DFT results

formula; system; method; remark; result
amorphous In-Ga oxide (In:Ga = 1:5); "O atom (neighbours Ga at 1.86 Å (which has 3 O), Ga at 1.86 Å (4 O), Ga at 2.18 Å (4 O); 2.16 Å from the defect) at an O vacancy (charge +1; the missing O was bonded to 3 Ga; nearest metals Ga at 1.2 Å, Ga at 1.8 Å, Ga at 3.3 Å, Ga at 3.6 Å and Ga at 3.6 Å)"; HSE06 on r2SCAN geometries; "a learned potential made the glass; this form is never the stable one in HSE06"; "integrated s spin density within the atom's PAW sphere 0.026 electrons; l = 1 projected spin population in the atom's PAW augmentation sphere 0.085 electrons"
low-density a-InGaZnO4 model with ρ = 4.75 g·cm⁻³; "In atom (neighbours O at 2.09, 2.09, 2.14, 2.19 and 2.27 Å; nearest metal Zn at 2.90 Å; 4.08 Å from the defect) at an O vacancy holding one H (charge 0; as H on metal; the missing O was bonded to 2 In and 1 Ga; nearest metals Ga at 1.7 Å, In at 1.9 Å, Ga at 3.3 Å, In at 3.4 Å and Zn at 3.7 Å)"; HSE06 on r2SCAN geometries; "a learned potential made the glass; this form is never the stable one in HSE06"; "integrated s spin density within the atom's PAW sphere 0.008 electrons; l = 1 projected spin population in the atom's PAW augmentation sphere 0.006 electrons; d-orbital spin population in the atom's PAW sphere 0.002 electrons"
amorphous In-Ga oxide (In:Ga = 1:2); "Ga atom (neighbours O at 1.85, 1.87 and 1.89 Å; nearest metal In at 2.91 Å; 1.8 Å from the defect) with the most spin in its sphere at an O vacancy (charge +1; the missing O was bonded to 1 In and 2 Ga; nearest metals Ga at 1.8 Å, Ga at 2.0 Å, In at 2.3 Å, In at 3.3 Å and Ga at 3.5 Å)"; LAK on r2SCAN geometries; "a learned potential made the glass; it may ionize in a larger cell; this form is never the stable one in HSE06"; "integrated s spin density within the atom's PAW sphere 0.131 electrons; l = 1 projected spin population in the atom's PAW augmentation sphere 0.096 electrons; d-orbital spin population in the atom's PAW sphere -0.001 electrons"
amorphous In-Ga-Zn oxide (In:Ga:Zn = 4:1:1); "O atom (neighbours Zn at 2.05 Å (which has 4 O), Zn at 2.08 Å (4 O), In at 2.17 Å (3 O), In at 2.22 Å (6 O); 3.12 Å from the defect) at an O vacancy (charge +1; the missing O was bonded to 2 In and 1 Ga; nearest metals In at 1.5 Å, Ga at 2.6 Å, In at 2.7 Å, Zn at 3.2 Å and In at 4.7 Å)"; HSE06 on r2SCAN geometries; "a learned potential made the glass; this form is never the stable one in HSE06"; "integrated s spin density within the atom's PAW sphere 0.006 electrons; l = 1 projected spin population in the atom's PAW augmentation sphere 0.058 electrons"
amorphous 1:1:2 indium-gallium-zinc oxide; "Zn atom (neighbours O at 1.90, 1.91 and 2.01 Å; nearest metal Ga at 2.84 Å; 1.97 Å from the defect) at an O vacancy (charge +1; the missing O was bonded to 1 Ga and 2 Zn; nearest metals Ga at 1.8 Å, Zn at 2.0 Å, Zn at 2.4 Å, Zn at 3.5 Å and Zn at 3.7 Å)"; DFT-r2SCAN; "a learned potential made the glass; this form is never the stable one in HSE06"; "integrated s spin density within the atom's PAW sphere 0.017 electrons; l = 1 projected spin population in the atom's PAW augmentation sphere 0.031 electrons; d-orbital spin population in the atom's PAW sphere 0.020 electrons"
non-crystalline In-Ga oxide of metal composition In:Ga = 1:1; "In atom (neighbours O at 2.12, 2.17, 2.18, 2.22 and 2.58 Å; nearest metal Ga at 3.30 Å; 1.95 Å from the defect) with the most spin in its sphere at an O vacancy (charge +1; the missing O was bonded to 2 In and 1 Ga; nearest metals In at 1.9 Å, In at 2.0 Å, Ga at 2.3 Å, Ga at 3.6 Å and Ga at 3.6 Å)"; HSE06 on r2SCAN geometries; "a learned potential made the glass; this form is never the stable one in HSE06"; "integrated s spin density within the atom's PAW sphere 0.132 electrons; l = 1 projected spin population in the atom's PAW augmentation sphere 0.060 electrons; d-orbital spin population in the atom's PAW sphere 0.008 electrons"
non-crystalline In-Zn oxide of metal composition In:Zn = 1:3; "In atom (neighbours O at 2.07, 2.14, 2.15, 2.18 and 2.28 Å; H at 2.30 Å; nearest metal Zn at 2.97 Å; 2.3 Å from the defect) at an O vacancy holding two H (charge +1; as two H on metals; the missing O was bonded to 1 In and 3 Zn; nearest metals Zn at 1.9 Å, Zn at 2.1 Å, Zn at 2.2 Å, In at 2.4 Å and Zn at 3.0 Å)"; HSE06 on r2SCAN geometries; "a learned potential made the glass; the structure isn't a minimum in HSE06; this form is never the stable one in HSE06"; "integrated s spin density within the atom's PAW sphere -0.001 electrons; l = 1 projected spin population in the atom's PAW augmentation sphere 0.000 electrons; d-orbital spin population in the atom's PAW sphere 0.003 electrons"
amorphous Ga-Zn oxide (Ga:Zn = 1:1); "Ga atom (neighbours O at 1.77 and 1.83 Å; H at 1.75 Å; nearest metal Zn at 2.62 Å; 1.63 Å from the defect) with the most spin in its sphere at an O vacancy holding one H (charge 0; as H on metal; the missing O was bonded to 2 Ga and 1 Zn; nearest metals Ga at 1.6 Å, Ga at 1.9 Å, Zn at 2.5 Å, Zn at 3.0 Å and Zn at 3.3 Å)"; DFT-r2SCAN; "a learned potential made the glass; this form is never the stable one in HSE06"; "integrated s spin density within the atom's PAW sphere 0.103 electrons; l = 1 projected spin population in the atom's PAW augmentation sphere 0.111 electrons; d-orbital spin population in the atom's PAW sphere 0.007 electrons"
non-crystalline Ga-Zn oxide of metal composition Ga:Zn = 1:2; "Zn atom (neighbours O at 1.93, 1.95 and 2.00 Å; H at 1.69 Å; nearest metal Zn at 3.02 Å; 1.69 Å from the defect) at interstitial H (charge 0; as H on metal; nearest metals Zn at 1.6 Å, Zn at 1.7 Å, Ga at 2.6 Å, Zn at 2.7 Å and Zn at 2.9 Å)"; DFT-r2SCAN; "a learned potential made the glass; the structure isn't a minimum in HSE06; this form is never the stable one in HSE06"; "integrated s spin density within the atom's PAW sphere -0.004 electrons; l = 1 projected spin population in the atom's PAW augmentation sphere 0.003 electrons; d-orbital spin population in the atom's PAW sphere 0.042 electrons"
non-crystalline Ga-Zn oxide of metal composition Ga:Zn = 1:5; "Zn atom (neighbours O at 1.96, 1.99, 2.13 and 2.22 Å; H at 1.86 Å; nearest metal Zn at 2.77 Å; 1.86 Å from the defect) at an O vacancy holding one H (charge 0; as H on metal; the missing O was bonded to 4 Zn; nearest metals Zn at 1.9 Å, Zn at 1.9 Å, Zn at 1.9 Å, Zn at 2.7 Å and Zn at 2.9 Å)"; DFT-r2SCAN; "a learned potential made the glass; it may ionize in a larger cell; this form is never the stable one in HSE06"; "integrated s spin density within the atom's PAW sphere 0.007 electrons; l = 1 projected spin population in the atom's PAW augmentation sphere 0.008 electrons; d-orbital spin population in the atom's PAW sphere 0.004 electrons"
amorphous In-Ga-Zn oxide (In:Ga:Zn = 1:4:1); "Ga atom (neighbours O at 1.84, 1.86, 1.86 and 1.87 Å; nearest metal Ga at 3.06 Å; 4.41 Å from the defect) at an O vacancy (charge +1; the missing O was bonded to 1 In and 2 Ga; nearest metals In at 1.6 Å, Ga at 2.6 Å, Ga at 3.1 Å, Zn at 3.3 Å and Ga at 3.4 Å)"; DFT-r2SCAN; "a learned potential made the glass; this form is never the stable one in HSE06"; "integrated s spin density within the atom's PAW sphere 0.003 electrons; l = 1 projected spin population in the atom's PAW augmentation sphere 0.001 electrons; d-orbital spin population in the atom's PAW sphere 0.001 electrons"
amorphous 1:3:2 indium-gallium-zinc oxide; "Zn atom (neighbours O at 1.89, 1.90, 2.12 and 2.19 Å; nearest metal Ga at 2.87 Å; 3.87 Å from the defect) at an O vacancy (charge +1; the missing O was bonded to 2 Ga and 1 Zn; nearest metals Ga at 1.9 Å, Ga at 1.9 Å, Zn at 2.8 Å, Ga at 3.2 Å and Ga at 3.3 Å)"; HSE06 on r2SCAN geometries; "a learned potential made the glass; this form is never the stable one in HSE06"; "integrated s spin density within the atom's PAW sphere -0.001 electrons; l = 1 projected spin population in the atom's PAW augmentation sphere -0.001 electrons; d-orbital spin population in the atom's PAW sphere 0.000 electrons"
amorphous 5:1:6 indium-gallium-zinc oxide; "O atom (neighbours Zn at 1.95 Å (which has 4 O), In at 2.14 Å (5 O), In at 2.14 Å (4 O); 2.79 Å from the defect) at an O vacancy holding one H (charge 0; as H on metal; the missing O was bonded to 3 In and 1 Zn; nearest metals Zn at 1.9 Å, In at 2.5 Å, Zn at 2.6 Å, In at 2.6 Å and In at 2.8 Å)"; DFT-r2SCAN; "a learned potential made the glass; the structure isn't a minimum in HSE06; it may ionize in a larger cell; this form is never the stable one in HSE06"; "integrated s spin density within the atom's PAW sphere 0.005 electrons; l = 1 projected spin population in the atom's PAW augmentation sphere 0.063 electrons"
amorphous In-Zn oxide (In:Zn = 1:1); "In atom (neighbours O at 2.05, 2.08, 2.14, 2.19 and 2.29 Å; nearest metal Zn at 2.97 Å; 2.9 Å from the defect) at interstitial H (charge 0; as H on metal; nearest metals Zn at 1.8 Å, Zn at 1.8 Å, In at 2.9 Å, In at 3.0 Å and Zn at 3.2 Å)"; DFT-r2SCAN; "a learned potential made the glass; the structure isn't a minimum in HSE06; this form is never the stable one in HSE06"; "integrated s spin density within the atom's PAW sphere -0.002 electrons; l = 1 projected spin population in the atom's PAW augmentation sphere -0.003 electrons; d-orbital spin population in the atom's PAW sphere 0.000 electrons"
amorphous 1:3:6 indium-gallium-zinc oxide; "In atom (neighbours O at 2.09, 2.09, 2.16, 2.24, 2.24 and 2.29 Å; nearest metal Ga at 3.02 Å; 4.97 Å from the defect) at an O vacancy holding one H (charge 0; as H on metal; the missing O was bonded to 1 Ga and 2 Zn; nearest metals Ga at 1.7 Å, Zn at 1.8 Å, Zn at 2.2 Å, Zn at 2.6 Å and Ga at 3.2 Å)"; DFT-r2SCAN; "a learned potential made the glass; this form is never the stable one in HSE06"; "integrated s spin density within the atom's PAW sphere 0.003 electrons; l = 1 projected spin population in the atom's PAW augmentation sphere 0.002 electrons; d-orbital spin population in the atom's PAW sphere 0.001 electrons"
amorphous Ga-Zn oxide (Ga:Zn = 5:1); "O atom (neighbours Ga at 1.82 Å (which has 4 O), Ga at 1.87 Å (4 O), Ga at 2.00 Å (4 O); 2.22 Å from the defect) at an O vacancy (charge +1; the missing O was bonded to 2 Ga and 1 Zn; nearest metals Ga at 1.8 Å, Ga at 2.1 Å, Zn at 2.4 Å, Ga at 2.8 Å and Ga at 3.2 Å)"; DFT-r2SCAN; "a learned potential made the glass; this form is never the stable one in HSE06"; "integrated s spin density within the atom's PAW sphere 0.011 electrons; l = 1 projected spin population in the atom's PAW augmentation sphere 0.055 electrons"